Simulation summary

OH-covered m-HfO$_{2}$($\bar{1}$11) (terminal hydroxyls: 2.3 nm⁻², bridging hydroxyls: 2.3 nm⁻²), reaction Mo(CO)6 → Mo(CO)5* + CO, simulation cell cross-section 1.31 nm² by rev-vdW-DF2//r²SCAN+rVV10 (remark: r2SCAN+rVV10 missed its lab check on barriers) → activation energy E$_{a}$ referenced to the adsorbed state 1.29 eV, E$_{TS}$ relative to the separated reactants 0.66 eV
clean Ru(0001), H2O adsorbed on a full inhibitor layer of CF3COOH (bound by CF3COOH → C2O2F3* + ½ H2; 6.3 per nm²), simulation cell cross-section 1.57 nm² by RPBE//r²SCAN+rVV10 (remark: r2SCAN+rVV10 missed its lab check on layers' densities and losses) → molecular adsorption energy (negative if bound) -0.01 eV
clean (100) surface of TiN, bis(ethylcyclopentadienyl)ruthenium adsorbed on a full inhibitor layer of 1,3-diisopropylimidazol-2-ylidene (bound by IiPr → C9H15N2* + ½ H2; 1.7 per nm²), simulation cell cross-section 1.78 nm² by rev-vdW-DF2//r²SCAN+rVV10 (remark: not checked against measurements) → molecular adsorption energy (negative if bound) -0.82 eV
amorphous SiO$_{2}$ bearing 4.1 fluorine atoms per square nanometer, bis(cyclopentadienyl)ruthenium adsorbed, simulation cell cross-section 1.45 nm² by r²SCAN+rVV10 (remark: one patch of a glass that a learned potential made; the slab has a lower form) → difference in cell dipole moment, after minus before adsorption (positive if its positive end points outward) 0.10 e Å, zero-point correction to the adsorption energy, ΔE$_{ZPE}$ 0.02 eV, entropy of adsorption in the harmonic approximation at 250 °C and 1 bar -156 J/(mol K)
clean W(110), reaction Mo(CO)6 → Mo(CO)5* + CO* at a full inhibitor layer of (dimethylamino)dimethyl(octyl)silane (bound by SiMe2(nOct)(NMe2) → SiC11H26N* + CH3*; 1.3 per nm²), simulation cell cross-section 1.48 nm² by r²SCAN+rVV10 (remark: the inhibitors move aside, over an unknown barrier) → d(Mo–C) of the reacting pair at the TS 3.02 angstrom, d(Mo–W) of the reacting pair at the TS 3.01 angstrom, d(C–W) of the reacting pair at the TS 2.16 angstrom
clean Cu(111), reaction C2H5S2* → C2H5S* + S* at a full inhibitor layer of 1,2-ethanedithiol (bound by ethanedithiol → C2H5S2* + ½ H2; 6.1 per nm²), simulation cell cross-section 1.48 nm² by r²SCAN+rVV10 (remark: a surface atom is also pulled from its site) → QTAIM charge of the reacting Cu atom at the transition state 0.47 e, QTAIM charge of the reacting C atom at the transition state -0.13 e, QTAIM charge of the reacting S atom at the transition state -0.58 e
amorphous Al$_{2}$O$_{3}$ with 7.2 OH per 100 Å² of surface, reaction O-H* + MoCl5 → O-MoCl4* + HCl at a full inhibitor layer of pinacolborane (bound by HBpin + H* → BC6H12O2* + H2; 2.7 per nm²), less one molecule per cell,, 1.11 nm² periodic slab, gas held at 10 Pa by transition-state theory on r²SCAN+rVV10 (remark: not checked against measurements; one patch of a glass that a learned potential made; the slab has a lower form; with estimated vibrations) → log10 of the net rate per site in s⁻¹ at 250 °C, for this reaction in the absence of competing ones 0.7, log10 of the net rate per site in s⁻¹ at 400 °C, for this reaction in the absence of competing ones 0.1, log10 of the net rate per site in s⁻¹ at 550 °C, for this reaction in the absence of competing ones -0.3
wurtzite CoO(0001) with 5.7 bridging OH per nm² (a model of cobalt's native oxide), reaction MoCl5 → MoCl4* + Cl* at a full inhibitor layer of butylphosphonic acid (bound by BuPO3H2 → PC4H10O3* + H*; 2.8 per nm²), 1.40 nm² cell by rev-vdW-DF2//r²SCAN+rVV10 (remark: not checked against measurements; from a constrained structure, not a true saddle; this method nearly closes the oxide's gap) → E$_{TS}$ relative to the separated reactants -0.57 eV, activation energy E$_{a}$ referenced to the adsorbed state 1.07 eV, ΔE$_{TS}$, inhibited minus uninhibited surface, each at its best site 3.15 eV